{"formula": "Tl2Ga2SeTeS2", "sg": "Pma2, #28", "xc": "DFT (r2SCAN)", "remark": "doubtful: it includes the strain energy of another functional's geometry", "energy of mixing from Tl2Ga2SeTe3 and Tl2Ga2SeS3 in the Pma2 structure [meV/atom]": 15.81}